Calculated properties

According to SevenNet-0 (machine-learned potential), rhombohedral Nb2CoIr3 in R-3m has a frequency of the lowest Γ-point optical mode (negative values denote imaginary frequencies) of -55.48 cm-1. At the PBEsol level, CsAu2RhCl6 in R-3 (at 6 GPa) shows a frequency of the lowest Γ-point optical mode (negative values denote imaginary frequencies) of 25.59 cm-1. According to HSE06, tetragonal RhAg5 in P4/mmm has a frequency of the lowest Γ-point optical mode (negative values denote imaginary frequencies) of 50.07 cm-1. According to LDA, trigonal MnS2 in P-3m1 (remark: doubtful) has a frequency of the lowest Γ-point optical mode (negative values denote imaginary frequencies) of 264.2 cm-1. According to r2SCAN, rhombohedral Y2FeZnO6 in R-3 (on the lattice of La2FeZnO6) (remark: doubtful) has a frequency of the lowest Γ-point optical mode (negative values denote imaginary frequencies) of -151.3 cm-1. At the PBEsol level, Cd2HgZn2Te5 in R3m shows a frequency of the lowest Γ-point optical mode (negative values denote imaginary frequencies) of 20.06 cm-1 and an in-plane (⊥ c) lattice thermal conductivity at 300 K of 2.741 W/mK. According to MACE-MPA-0 (machine-learned potential), TaFe2Rh in I4/mmm has a frequency of the lowest Γ-point optical mode (negative values denote imaginary frequencies) of 93.59 cm-1. According to PET-OMAD-S (machine-learned potential), WMoSi2 in P-6m2 has a frequency of the lowest Γ-point optical mode (negative values denote imaginary frequencies) of 154.9 cm-1. According to HSE06, rhombohedral RbAlIn2Cl6 in R3 has a frequency of the lowest Γ-point optical mode (negative values denote imaginary frequencies) of 24.37 cm-1. At the PBEsol level, AgLiSn2Br6 in R3 shows a frequency of the lowest Γ-point optical mode (negative values denote imaginary frequencies) of 36.57 cm-1, a mean clamped-ion dielectric constant of 5.381, a long-wavelength index of refraction (isotropic average) of 2.320 and a birefringence (ne − no) of -0.028. At the PBEsol level, rhombohedral BaSr2In4O9 in R32 shows a frequency of the lowest Γ-point optical mode (negative values denote imaginary frequencies) of 34.82 cm-1, a mean clamped-ion dielectric constant of 4.617 and a long-wavelength index of refraction (isotropic average) of 2.149. According to HSE06+D3, AgCN in R3m has a frequency of the lowest Γ-point optical mode (negative values denote imaginary frequencies) of 146.1 cm-1. According to LDA, TiSi2-type TiGe2 (+2% biaxial strain in the (100) plane) has a frequency of the lowest Γ-point optical mode (negative values denote imaginary frequencies) of 93.29 cm-1. At the WC level, NiAs-type PtSn shows a frequency of the lowest Γ-point optical mode (negative values denote imaginary frequencies) of 73.38 cm-1. According to PET-MAD-S 1.6 (machine-learned potential), orthorhombic Mo2RhAl in Pmmm has a frequency of the lowest Γ-point optical mode (negative values denote imaginary frequencies) of 89.35 cm-1. At the PET-OMat-S (machine-learned potential) level, rhombohedral KTlI2 in R3m (+4.5% uniaxial strain along [11-20]) shows a frequency of the lowest Γ-point optical mode (negative values denote imaginary frequencies) of 30.96 cm-1. At the PET-MAD-S 1.6 (machine-learned potential) level, rhombohedral Al5B2P2As5 in R3m shows a frequency of the lowest Γ-point optical mode (negative values denote imaginary frequencies) of 46.09 cm-1. According to LDA, orthorhombic ZrGe in Cmcm (+3% biaxial strain in the (001) plane, other dimensions held) has a frequency of the lowest Γ-point optical mode (negative values denote imaginary frequencies) of 86.60 cm-1. According to r2SCAN, L12 Fe3Ga (+2% biaxial strain in the (001) plane, other dimensions held) has a frequency of the lowest Γ-point optical mode (negative values denote imaginary frequencies) of 187.2 cm-1. At the PBEsol level, orthorhombic K2NaLiSSe in Pmm2 shows a frequency of the lowest Γ-point optical mode (negative values denote imaginary frequencies) of 80.33 cm-1, a mean clamped-ion dielectric constant of 3.831 and a long-wavelength index of refraction (isotropic average) of 1.957. According to PET-MAD-S 1.6 (machine-learned potential), tetragonal TiSiSb in P4/nmm has a frequency of the lowest Γ-point optical mode (negative values denote imaginary frequencies) of 110.1 cm-1. According to PET-OMat-S (machine-learned potential), tetragonal AuZn2AlTe4 in I-42m (on the lattice of AgZn2AlTe4) has a frequency of the lowest Γ-point optical mode (negative values denote imaginary frequencies) of 29.11 cm-1. According to PBEsol, rhombohedral Ga2Al2P3Sb in R3m has a frequency of the lowest Γ-point optical mode (negative values denote imaginary frequencies) of 45.39 cm-1. At the HSE06 level, cubic ordered VGe0.25Sn0.75 in P-43m (remark: not the ground state) shows a frequency of the lowest Γ-point optical mode (negative values denote imaginary frequencies) of -79.00 cm-1.